Relaxed structures from a DFT study of interstitial H near the interface of h-BN on monolayer WSe2

They can include metastable forms and reference structures, such as a clean host or a free molecule. Learned potentials proposed many of the starting structures, and made any amorphous part.

A periodic cell (B84HN84Se32W16, charge +1), relaxed in r2SCAN+rVV10:
217
Lattice="13.1978 0 0 0 11.4296 0 0 0 16.7688" pbc="T T T"
Se 0.618 0.328 1.586
Se 3.913 0.324 1.593
Se 7.217 0.329 1.626
Se 10.516 0.323 1.589
Se 2.268 3.182 1.588
Se 5.562 3.189 1.588
Se 8.868 3.187 1.588
Se 12.163 3.184 1.586
Se 0.615 6.037 1.584
Se 3.916 6.045 1.587
Se 7.215 6.041 1.588
Se 10.517 6.044 1.585
Se 2.264 8.9 1.586
Se 5.567 8.897 1.593
Se 8.865 8.898 1.588
Se 12.167 8.898 1.585
W 12.165 5.089 3.249
W 0.618 7.943 3.25
W 0.617 2.232 3.251
W 3.918 2.231 3.255
W 7.215 2.249 3.259
W 10.515 2.229 3.252
W 2.267 5.089 3.25
W 5.564 5.091 3.252
W 8.869 5.09 3.252
W 3.915 7.948 3.253
W 7.218 7.946 3.255
W 10.517 7.947 3.251
W 2.264 10.803 3.253
W 5.557 10.798 3.265
W 8.877 10.796 3.259
W 12.168 10.803 3.251
Se 0.617 0.328 4.918
Se 3.909 0.325 4.924
Se 7.219 0.331 4.917
Se 10.519 0.324 4.921
Se 2.266 3.184 4.917
Se 5.561 3.191 4.923
Se 8.87 3.188 4.921
Se 12.164 3.186 4.916
Se 0.615 6.038 4.915
Se 3.915 6.044 4.918
Se 7.215 6.038 4.918
Se 10.519 6.044 4.917
Se 2.262 8.899 4.918
Se 5.565 8.893 4.924
Se 8.867 8.896 4.923
Se 12.168 8.897 4.916
N 10.351 3.162 8.349
B 13.178 3.706 8.348
B 10.822 4.523 8.348
N 5.637 4.795 8.346
N 12.236 4.795 8.338
N 11.764 7.244 8.345
B 12.236 8.605 8.348
N 0.452 8.877 8.347
N 2.337 10.51 8.346
B 2.809 0.441 8.36
B 9.409 0.441 8.361
N 4.223 0.713 8.389
N 10.822 0.713 8.382
B 0.452 1.256 8.359
B 7.051 1.257 8.369
N 1.866 1.529 8.35
N 8.465 1.529 8.356
B 4.694 2.073 8.37
B 11.293 2.073 8.363
N 6.109 2.345 8.37
N 12.708 2.345 8.359
B 2.337 2.89 8.351
B 8.936 2.89 8.353
N 3.752 3.162 8.353
B 6.58 3.706 8.356
N 1.394 3.979 8.355
N 7.993 3.979 8.36
B 4.222 4.523 8.353
B 1.865 5.339 8.368
B 8.465 5.339 8.37
N 3.279 5.611 8.37
N 9.878 5.611 8.367
B 6.109 6.156 8.359
B 12.708 6.156 8.351
N 0.924 6.428 8.376
N 7.523 6.428 8.382
B 3.751 6.971 8.361
B 10.351 6.971 8.358
N 5.166 7.244 8.353
B 1.395 7.788 8.362
B 7.994 7.788 8.367
N 2.809 8.06 8.363
N 9.408 8.06 8.364
B 5.637 8.605 8.357
N 7.051 8.877 8.358
B 3.28 9.421 8.356
B 9.879 9.421 8.354
N 4.694 9.694 8.366
N 11.292 9.694 8.357
B 0.923 10.237 8.351
B 7.522 10.237 8.36
N 8.936 10.51 8.35
B 5.165 11.054 8.38
B 11.764 11.054 8.37
N 6.579 11.325 8.383
N 13.178 11.325 8.369
N 2.806 0.446 11.631
N 9.405 0.446 11.634
B 4.219 0.719 11.635
B 10.821 0.719 11.618
N 0.45 1.263 11.619
B 1.863 1.535 11.619
B 8.464 1.535 11.631
N 4.692 2.079 11.637
N 11.291 2.079 11.618
B 6.105 2.352 11.632
B 12.705 2.352 11.614
N 2.335 2.895 11.622
N 8.934 2.895 11.625
B 3.747 3.168 11.621
B 10.349 3.168 11.614
N 6.577 3.711 11.627
N 13.176 3.712 11.616
B 1.392 3.985 11.615
B 7.991 3.984 11.617
N 4.22 4.528 11.621
N 10.819 4.528 11.614
B 5.633 4.8 11.617
B 12.233 4.801 11.611
N 1.863 5.345 11.617
N 8.462 5.344 11.616
B 3.276 5.617 11.616
B 9.877 5.617 11.611
N 6.105 6.161 11.62
N 12.704 6.161 11.614
B 0.92 6.433 11.613
B 7.519 6.432 11.615
N 3.749 6.977 11.622
N 10.348 6.977 11.616
B 5.162 7.248 11.62
B 11.762 7.249 11.612
N 1.392 7.794 11.618
N 7.991 7.794 11.626
B 2.805 8.065 11.619
B 9.406 8.065 11.618
N 5.634 8.61 11.637
N 12.233 8.61 11.616
B 0.45 8.882 11.614
B 7.048 8.88 11.632
N 3.278 9.427 11.63
N 9.876 9.427 11.626
B 4.69 9.697 11.634
B 11.292 9.699 11.616
N 0.921 10.243 11.62
B 2.334 10.515 11.623
B 8.936 10.515 11.631
N 11.762 11.059 11.62
B 6.577 11.331 11.64
B 13.177 11.332 11.615
N 7.048 1.262 11.654
N 7.52 10.243 11.654
N 5.163 11.059 11.656
N 7.524 6.433 14.844
B 2.792 0.444 14.875
B 9.417 0.447 14.884
N 4.218 0.718 14.871
N 10.818 0.717 14.858
B 0.447 1.26 14.877
B 7.071 1.321 14.921
N 1.862 1.533 14.886
N 8.466 1.538 14.886
B 4.688 2.085 14.881
B 11.294 2.079 14.87
N 12.705 2.348 14.879
N 6.11 2.355 14.873
B 2.333 2.895 14.89
B 8.945 2.909 14.869
N 3.753 3.165 14.891
N 10.352 3.168 14.877
B 6.583 3.727 14.865
B 13.178 3.71 14.89
N 1.395 3.982 14.887
N 7.995 3.986 14.861
B 4.222 4.53 14.883
B 10.826 4.529 14.881
N 5.638 4.804 14.881
N 12.237 4.799 14.898
B 1.865 5.343 14.873
B 8.47 5.347 14.852
N 3.281 5.615 14.871
N 9.88 5.615 14.862
B 6.111 6.163 14.871
B 12.709 6.158 14.886
N 0.924 6.431 14.866
B 3.749 6.975 14.877
B 10.357 6.972 14.871
N 11.766 7.246 14.889
N 5.167 7.253 14.89
B 1.391 7.789 14.874
B 8.004 7.782 14.857
N 2.807 8.062 14.873
N 9.411 8.062 14.863
B 5.633 8.603 14.899
B 12.238 8.605 14.885
N 0.452 8.879 14.888
N 7.054 8.879 14.891
B 3.264 9.42 14.88
B 9.891 9.415 14.872
N 4.689 9.698 14.896
N 11.294 9.696 14.873
B 0.916 10.239 14.883
B 7.562 10.196 14.939
N 2.333 10.513 14.889
N 8.939 10.511 14.896
B 5.104 11.048 14.934
B 11.764 11.056 14.864
N 13.174 11.329 14.868
N 6.578 11.332 15.187
H 6.614 11.363 16.244

A periodic cell (B84HN84Se32W16, net moment 1 μB), relaxed in r2SCAN+rVV10:
217
Lattice="13.1978 0 0 0 11.4296 0 0 0 16.7688" pbc="T T T"
Se 5.81 1.101 1.534
Se 2.48 6.767 1.544
Se 2.473 1.082 1.589
Se 9.077 1.083 1.587
Se 12.374 1.082 1.57
Se 0.82 3.941 1.587
Se 4.124 3.939 1.588
Se 7.42 3.948 1.586
Se 10.721 3.941 1.581
Se 5.771 6.801 1.585
Se 9.077 6.805 1.578
Se 12.372 6.793 1.581
Se 0.809 9.652 1.587
Se 7.413 9.66 1.587
Se 10.716 9.656 1.58
Se 4.086 9.675 1.66
W 0.806 0.13 3.247
W 7.409 0.142 3.247
W 10.737 0.134 3.245
W 2.471 2.985 3.247
W 5.779 2.96 3.246
W 9.074 2.993 3.244
W 12.364 2.973 3.244
W 4.114 5.85 3.248
W 10.72 5.846 3.244
W 0.848 5.857 3.246
W 7.43 5.859 3.246
W 9.067 8.706 3.246
W 12.361 8.699 3.246
W 4.194 0.229 3.252
W 2.412 8.61 3.253
W 5.781 8.695 3.254
Se 2.471 1.082 4.909
Se 9.078 1.085 4.904
Se 12.373 1.083 4.921
Se 0.819 3.941 4.904
Se 4.124 3.937 4.906
Se 7.421 3.948 4.905
Se 10.721 3.941 4.907
Se 5.771 6.799 4.915
Se 9.077 6.805 4.913
Se 12.371 6.793 4.909
Se 0.808 9.653 4.911
Se 4.088 9.677 4.87
Se 7.416 9.66 4.913
Se 10.716 9.656 4.911
Se 5.81 1.102 4.962
Se 2.478 6.765 4.955
B 10.763 1.858 8.347
N 9.82 2.946 8.35
B 10.292 4.307 8.346
B 2.279 0.226 8.36
B 8.878 0.226 8.354
N 3.694 0.497 8.365
N 10.292 0.497 8.351
B 6.521 1.042 8.364
B 13.119 1.042 8.356
N 1.335 1.314 8.367
N 7.934 1.314 8.366
B 4.164 1.858 8.361
N 5.578 2.131 8.376
N 12.177 2.131 8.36
B 1.807 2.675 8.37
B 8.406 2.675 8.365
N 3.221 2.946 8.363
B 6.05 3.491 8.376
B 12.649 3.491 8.367
N 0.865 3.763 8.393
N 7.464 3.763 8.391
B 3.693 4.307 8.36
N 5.108 4.58 8.368
N 11.707 4.58 8.357
B 1.336 5.123 8.368
B 7.935 5.123 8.361
N 2.75 5.395 8.368
N 9.349 5.395 8.35
B 5.578 5.94 8.359
B 12.177 5.94 8.351
N 0.394 6.212 8.356
N 6.993 6.212 8.355
B 3.221 6.756 8.366
B 9.82 6.757 8.352
N 4.635 7.029 8.372
N 11.233 7.029 8.36
B 0.865 7.573 8.357
B 7.464 7.573 8.353
N 2.278 7.846 8.375
N 8.877 7.846 8.363
B 5.106 8.389 8.374
B 11.705 8.389 8.366
N 6.52 8.661 8.362
N 13.119 8.661 8.359
B 2.751 9.206 8.378
B 9.35 9.206 8.37
N 4.164 9.478 8.403
N 10.763 9.478 8.391
B 0.394 10.022 8.355
B 6.993 10.022 8.359
N 1.808 10.295 8.369
N 8.407 10.295 8.365
B 4.636 10.838 8.373
B 11.235 10.838 8.362
N 6.05 11.11 8.368
N 12.649 11.11 8.357
N 2.276 0.231 11.64
N 8.876 0.231 11.621
B 3.69 0.504 11.637
B 10.29 0.503 11.615
N 6.519 1.047 11.63
N 13.118 1.047 11.623
B 1.333 1.32 11.623
B 7.934 1.32 11.618
N 4.162 1.863 11.631
N 10.761 1.864 11.616
B 5.576 2.136 11.622
B 12.174 2.136 11.615
N 1.805 2.68 11.623
N 8.404 2.68 11.617
B 3.218 2.952 11.621
B 9.818 2.952 11.613
N 6.047 3.496 11.621
N 12.646 3.496 11.617
B 0.861 3.768 11.617
B 7.462 3.768 11.615
N 3.69 4.312 11.624
N 10.289 4.313 11.615
B 5.104 4.584 11.62
B 11.703 4.585 11.613
N 1.334 5.129 11.623
N 7.932 5.129 11.619
B 2.747 5.4 11.623
B 9.347 5.401 11.614
N 5.576 5.945 11.631
N 12.175 5.946 11.617
B 0.39 6.217 11.619
B 6.991 6.217 11.623
N 3.219 6.762 11.64
N 9.818 6.762 11.617
B 4.633 7.032 11.637
B 11.232 7.034 11.615
N 0.863 7.578 11.631
N 7.461 7.578 11.631
B 2.275 7.849 11.637
B 8.877 7.85 11.619
N 11.704 8.395 11.62
B 6.521 8.667 11.637
B 13.117 8.667 11.623
N 9.347 9.211 11.622
B 4.162 9.483 11.644
B 10.761 9.483 11.616
N 0.391 10.028 11.632
N 6.99 10.027 11.64
B 1.804 10.3 11.637
B 8.406 10.3 11.623
N 11.232 10.844 11.619
B 6.049 11.117 11.636
B 12.646 11.117 11.62
N 5.104 8.395 11.659
N 2.748 9.211 11.659
N 4.633 10.843 11.658
N 0.867 3.766 14.85
N 7.466 3.765 14.844
N 10.76 9.48 14.848
B 2.273 0.236 14.908
B 8.879 0.23 14.886
N 3.695 0.505 14.903
N 10.29 0.499 14.888
B 13.116 1.045 14.887
B 6.528 1.058 14.873
N 1.337 1.316 14.885
N 7.935 1.318 14.869
B 4.168 1.877 14.876
B 10.763 1.861 14.891
N 5.579 2.137 14.859
N 12.178 2.133 14.88
B 1.807 2.681 14.872
B 8.41 2.679 14.869
N 9.821 2.948 14.888
N 3.222 2.953 14.873
B 6.056 3.497 14.856
B 12.649 3.494 14.873
B 3.695 4.313 14.879
B 10.294 4.308 14.891
N 5.11 4.583 14.866
N 11.707 4.581 14.882
B 1.334 5.125 14.873
B 7.941 5.122 14.873
N 2.752 5.402 14.883
N 9.351 5.396 14.886
B 5.588 5.933 14.881
B 12.174 5.94 14.884
N 0.393 6.214 14.879
N 6.995 6.213 14.883
B 3.218 6.754 14.904
B 9.822 6.756 14.883
N 4.637 7.03 14.902
N 11.233 7.03 14.876
B 0.85 7.571 14.883
B 7.475 7.566 14.889
N 2.274 7.85 14.896
N 8.879 7.847 14.874
B 11.698 8.39 14.869
N 6.522 8.661 14.912
N 13.115 8.663 14.878
B 9.35 9.207 14.871
B 0.377 10.024 14.886
B 7 10.026 14.91
N 1.804 10.298 14.903
N 8.404 10.297 14.886
B 11.23 10.84 14.875
N 6.05 11.117 14.899
N 12.645 11.113 14.882
B 5.144 8.349 14.961
B 2.693 9.199 14.951
B 4.655 10.897 14.953
N 4.163 9.482 15.206
H 4.155 9.501 16.287

A periodic cell (B84HN84Se32W16, net moment 1 μB), relaxed in r2SCAN+rVV10:
217
Lattice="13.1978 0 0 0 11.4296 0 0 0 16.7688" pbc="T T T"
Se 8.454 0.584 1.532
Se 5.125 6.249 1.544
Se 1.821 0.564 1.569
Se 5.116 0.565 1.588
Se 11.72 0.567 1.585
Se 0.167 3.423 1.58
Se 3.464 3.426 1.587
Se 6.767 3.421 1.587
Se 10.064 3.432 1.585
Se 1.817 6.277 1.58
Se 8.413 6.284 1.584
Se 11.721 6.288 1.577
Se 0.163 9.14 1.579
Se 3.452 9.134 1.587
Se 10.056 9.141 1.585
Se 6.728 9.158 1.657
W 8.423 2.443 3.244
W 1.811 2.456 3.244
W 5.114 2.468 3.245
W 11.717 2.476 3.243
W 0.166 5.328 3.243
W 3.491 5.341 3.246
W 6.758 5.332 3.248
W 10.073 5.343 3.245
W 1.806 8.181 3.246
W 11.711 8.19 3.245
W 0.183 11.048 3.244
W 3.45 11.042 3.246
W 10.053 11.054 3.245
W 5.056 8.093 3.253
W 8.423 8.179 3.253
W 6.838 11.142 3.25
Se 1.82 0.565 4.92
Se 5.115 0.565 4.908
Se 11.721 0.568 4.903
Se 0.166 3.423 4.906
Se 3.463 3.425 4.903
Se 6.768 3.418 4.905
Se 10.065 3.432 4.903
Se 1.816 6.276 4.909
Se 8.415 6.282 4.914
Se 11.722 6.287 4.911
Se 0.162 9.141 4.91
Se 3.451 9.135 4.91
Se 10.058 9.142 4.911
Se 6.732 9.161 4.87
Se 8.454 0.585 4.96
Se 5.123 6.247 4.955
B 0.106 1.187 8.347
N 12.36 2.275 8.345
B 12.832 3.636 8.345
N 11.889 4.724 8.347
B 2.462 0.371 8.355
B 9.061 0.371 8.363
N 3.875 0.642 8.363
N 10.474 0.643 8.362
B 6.705 1.187 8.361
N 1.519 1.46 8.365
N 8.118 1.46 8.38
B 4.347 2.003 8.365
B 10.946 2.003 8.36
N 5.761 2.275 8.359
B 1.991 2.82 8.37
B 8.59 2.82 8.378
N 3.405 3.091 8.389
N 10.004 3.091 8.387
B 6.234 3.636 8.359
N 1.049 3.909 8.361
N 7.648 3.909 8.373
B 3.876 4.452 8.365
B 10.475 4.451 8.358
N 5.29 4.724 8.364
B 1.52 5.269 8.352
B 8.119 5.269 8.36
N 2.934 5.541 8.356
N 9.533 5.541 8.354
B 5.761 6.085 8.366
B 12.36 6.086 8.351
N 0.576 6.357 8.356
N 7.175 6.357 8.369
B 3.405 6.902 8.357
B 10.004 6.902 8.353
N 4.819 7.175 8.38
N 11.417 7.175 8.367
B 1.048 7.718 8.362
B 7.646 7.718 8.37
N 2.462 7.99 8.355
N 9.061 7.99 8.358
B 5.291 8.535 8.381
B 11.89 8.535 8.372
N 0.105 8.806 8.387
N 6.704 8.806 8.4
B 2.934 9.351 8.354
B 9.533 9.351 8.357
N 4.348 9.624 8.374
N 10.947 9.624 8.369
B 0.577 10.166 8.36
B 7.176 10.166 8.37
N 1.991 10.439 8.354
N 8.59 10.439 8.364
B 4.819 10.984 8.36
B 11.418 10.984 8.354
N 6.234 11.256 8.364
N 12.833 11.256 8.35
N 2.461 0.378 11.622
N 9.06 0.377 11.628
B 3.874 0.651 11.623
B 10.475 0.65 11.616
N 0.104 1.194 11.615
N 6.703 1.194 11.63
B 1.518 1.467 11.614
B 8.117 1.466 11.621
N 4.346 2.01 11.623
N 10.945 2.01 11.615
B 5.76 2.283 11.62
B 12.36 2.283 11.611
N 1.99 2.827 11.617
N 8.588 2.826 11.619
B 3.403 3.099 11.616
B 10.003 3.099 11.613
N 6.231 3.643 11.623
N 12.831 3.643 11.614
B 1.047 3.915 11.612
B 7.646 3.914 11.619
N 3.875 4.46 11.622
N 10.474 4.46 11.617
B 5.288 4.73 11.623
B 11.888 4.732 11.612
N 1.518 5.276 11.617
N 8.117 5.276 11.63
B 2.932 5.547 11.619
B 9.532 5.548 11.621
N 5.761 6.092 11.64
N 12.36 6.093 11.617
B 0.576 6.365 11.614
B 7.174 6.363 11.636
N 3.404 6.909 11.631
N 10.003 6.909 11.63
B 4.817 7.179 11.637
B 11.418 7.181 11.618
N 1.047 7.725 11.62
B 2.461 7.997 11.623
B 9.062 7.997 11.636
N 11.888 8.542 11.621
B 0.105 8.814 11.615
B 6.703 8.813 11.643
N 2.933 9.358 11.631
N 9.531 9.358 11.638
B 4.345 9.631 11.636
B 10.947 9.63 11.621
N 0.576 10.175 11.618
B 1.989 10.447 11.619
B 8.59 10.447 11.635
N 4.818 10.991 11.639
N 11.417 10.991 11.62
B 6.231 11.264 11.635
B 12.831 11.264 11.614
N 7.646 7.725 11.658
N 5.29 8.542 11.658
N 7.175 10.174 11.657
N 10.009 3.099 14.844
N 0.106 8.813 14.85
B 2.462 0.379 14.886
B 9.072 0.392 14.87
N 3.88 0.65 14.886
N 10.479 0.652 14.869
B 0.109 1.195 14.888
B 6.712 1.211 14.873
N 1.523 1.467 14.874
N 8.123 1.471 14.851
B 4.35 2.015 14.875
B 10.954 2.013 14.87
N 5.766 2.288 14.876
N 12.365 2.283 14.889
B 1.995 2.828 14.869
B 8.599 2.831 14.851
N 3.41 3.1 14.852
B 6.239 3.647 14.879
B 12.838 3.642 14.89
N 1.053 3.915 14.876
N 7.653 3.917 14.86
B 3.878 4.459 14.875
B 10.485 4.456 14.874
N 5.295 4.737 14.886
N 11.894 4.731 14.887
B 1.52 5.274 14.882
B 8.131 5.267 14.88
N 2.936 5.548 14.879
N 9.539 5.547 14.883
B 5.762 6.088 14.906
B 12.365 6.09 14.882
N 0.579 6.364 14.878
N 7.181 6.365 14.905
B 3.393 6.905 14.883
B 10.019 6.9 14.888
N 4.818 7.184 14.893
N 11.422 7.181 14.868
B 1.044 7.724 14.872
N 2.461 7.998 14.882
N 9.066 7.995 14.915
B 11.893 8.541 14.866
B 2.921 9.358 14.887
B 9.544 9.361 14.908
N 4.348 9.632 14.899
N 10.947 9.631 14.878
B 0.575 10.174 14.876
B 7.199 10.232 14.95
N 1.991 10.447 14.883
N 8.594 10.451 14.898
B 4.816 11 14.906
B 11.422 10.994 14.882
N 6.239 11.269 14.9
N 12.834 11.263 14.886
B 7.688 7.684 14.966
B 5.237 8.533 14.951
N 6.707 8.816 15.209
H 6.707 8.851 16.288

A periodic cell (B84HN84Se32W16, charge -1), relaxed in r2SCAN+rVV10:
217
Lattice="13.1978 0 0 0 11.4296 0 0 0 16.7688" pbc="T T T"
H 5.017 10.696 0.45
Se 6.201 10.008 1.423
Se 1.349 1.375 1.576
Se 4.652 1.376 1.563
Se 7.969 1.369 1.582
Se 11.249 1.364 1.593
Se 3.015 4.23 1.579
Se 6.315 4.236 1.587
Se 9.607 4.235 1.591
Se 12.913 4.231 1.583
Se 1.356 7.092 1.583
Se 4.668 7.077 1.58
Se 7.958 7.129 1.612
Se 11.251 7.089 1.605
Se 3.004 9.948 1.564
Se 9.576 9.921 1.61
Se 12.897 9.941 1.587
W 3.009 0.42 3.229
W 6.295 0.386 3.207
W 1.366 3.277 3.244
W 7.957 3.274 3.248
W 11.264 3.278 3.25
W 3.008 6.137 3.243
W 4.683 9.018 3.205
W 9.609 0.399 3.259
W 12.908 0.417 3.25
W 4.662 3.281 3.252
W 6.326 6.138 3.257
W 9.605 6.13 3.267
W 12.914 6.132 3.254
W 1.357 8.993 3.255
W 7.972 8.988 3.339
W 11.26 8.996 3.268
Se 1.366 1.371 4.907
Se 4.667 1.359 4.893
Se 7.945 1.36 4.902
Se 11.256 1.372 4.912
Se 3.015 4.234 4.91
Se 6.312 4.226 4.915
Se 9.609 4.214 4.917
Se 12.918 4.224 4.914
Se 1.367 7.088 4.915
Se 4.661 7.099 4.898
Se 11.263 7.081 4.922
Se 3.031 9.943 4.894
Se 12.917 9.947 4.924
Se 6.292 9.952 4.92
Se 7.963 7.065 4.952
Se 9.633 9.949 4.955
B 4.48 1.776 8.346
N 3.537 2.865 8.348
N 1.18 3.682 8.347
B 1.652 5.043 8.349
B 3.066 9.125 8.348
N 4.48 9.396 8.347
B 4.951 10.757 8.348
B 2.594 0.144 8.366
B 9.192 0.144 8.376
N 4.008 0.415 8.355
N 10.607 0.415 8.367
B 0.238 0.961 8.367
B 6.837 0.961 8.365
N 1.652 1.232 8.384
N 8.251 1.232 8.389
B 11.078 1.776 8.356
N 5.894 2.049 8.351
N 12.493 2.05 8.358
B 2.123 2.592 8.356
B 8.722 2.592 8.362
N 10.136 2.865 8.359
B 6.364 3.41 8.351
B 12.963 3.41 8.354
N 7.779 3.682 8.351
B 4.008 4.226 8.353
B 10.607 4.226 8.363
N 5.421 4.498 8.367
N 12.02 4.498 8.373
B 8.25 5.043 8.357
N 3.065 5.316 8.358
N 9.664 5.316 8.368
B 5.893 5.859 8.372
B 12.492 5.859 8.377
N 0.708 6.13 8.362
N 7.307 6.13 8.369
B 3.538 6.676 8.362
B 10.136 6.676 8.376
N 4.951 6.947 8.385
N 11.55 6.947 8.398
B 1.18 7.491 8.352
B 7.779 7.491 8.358
N 2.595 7.764 8.351
N 9.193 7.764 8.366
B 5.422 8.308 8.358
B 12.021 8.307 8.369
N 0.237 8.58 8.358
N 6.836 8.58 8.355
B 9.664 9.125 8.362
N 11.079 9.396 8.36
B 0.708 9.941 8.358
B 7.307 9.941 8.361
N 2.122 10.213 8.364
N 8.72 10.213 8.377
B 11.55 10.757 8.358
N 6.365 11.03 8.363
N 12.964 11.03 8.365
N 2.592 0.146 11.612
N 9.191 0.146 11.624
B 4.006 0.418 11.61
B 10.605 0.418 11.628
N 0.235 0.962 11.624
N 6.834 0.962 11.615
B 1.649 1.234 11.619
B 8.248 1.234 11.622
N 4.477 1.779 11.611
N 11.076 1.779 11.63
B 5.891 2.051 11.615
B 12.49 2.051 11.628
N 2.121 2.595 11.619
N 8.72 2.595 11.626
B 3.535 2.867 11.616
B 10.133 2.867 11.63
N 6.363 3.412 11.62
N 12.962 3.411 11.629
B 1.178 3.684 11.625
B 7.777 3.684 11.625
N 4.006 4.228 11.618
N 10.605 4.228 11.633
B 5.42 4.5 11.619
B 12.019 4.5 11.632
N 1.649 5.044 11.624
N 8.248 5.044 11.628
B 3.063 5.317 11.62
B 9.662 5.316 11.632
N 5.892 5.861 11.619
N 12.49 5.861 11.632
B 0.707 6.133 11.627
B 7.306 6.133 11.623
N 3.535 6.677 11.617
N 10.133 6.677 11.632
B 4.949 6.949 11.616
B 11.548 6.949 11.632
N 1.178 7.493 11.623
N 7.777 7.493 11.622
B 2.592 7.766 11.617
B 9.191 7.766 11.628
N 5.42 8.31 11.612
N 12.019 8.31 11.63
B 0.235 8.582 11.625
B 6.834 8.582 11.617
N 3.063 9.126 11.611
N 9.662 9.126 11.627
B 4.478 9.399 11.61
B 11.076 9.398 11.629
N 0.706 9.943 11.621
N 7.305 9.943 11.616
B 2.121 10.215 11.615
B 8.719 10.215 11.623
N 4.949 10.759 11.606
N 11.547 10.759 11.629
B 6.362 11.031 11.613
B 12.962 11.031 11.625
B 2.596 0.139 14.847
N 4.007 0.411 14.833
N 1.652 1.227 14.85
N 4.952 6.94 14.842
N 4.48 9.388 14.84
N 6.368 11.024 14.838
B 9.193 0.138 14.874
N 10.608 0.409 14.896
B 0.239 0.955 14.885
B 6.838 0.954 14.857
N 8.252 1.226 14.853
B 4.48 1.769 14.867
B 11.079 1.77 14.908
N 5.895 2.042 14.876
N 12.494 2.043 14.904
B 2.124 2.587 14.88
B 8.722 2.586 14.894
N 3.537 2.859 14.879
N 10.136 2.859 14.908
B 6.365 3.403 14.894
B 12.964 3.404 14.906
N 1.181 3.676 14.904
N 7.78 3.675 14.907
B 4.008 4.22 14.885
B 10.607 4.22 14.907
N 5.422 4.492 14.878
N 12.021 4.492 14.895
B 1.652 5.037 14.901
B 8.251 5.036 14.909
N 3.066 5.309 14.884
N 9.665 5.31 14.902
B 5.894 5.852 14.873
B 12.492 5.853 14.892
N 0.709 6.124 14.896
N 7.308 6.124 14.892
B 3.538 6.67 14.87
B 10.137 6.67 14.897
N 11.551 6.941 14.878
B 1.181 7.485 14.897
B 7.779 7.486 14.892
N 2.595 7.758 14.878
N 9.194 7.758 14.899
B 5.422 8.301 14.85
B 12.022 8.302 14.901
N 0.239 8.574 14.9
N 6.837 8.573 14.865
B 3.067 9.119 14.862
B 9.665 9.119 14.898
N 11.08 9.39 14.91
B 0.71 9.935 14.888
B 7.308 9.935 14.86
N 2.123 10.207 14.858
N 8.722 10.207 14.867
B 4.951 10.752 14.867
B 11.551 10.751 14.907
N 12.965 11.024 14.892
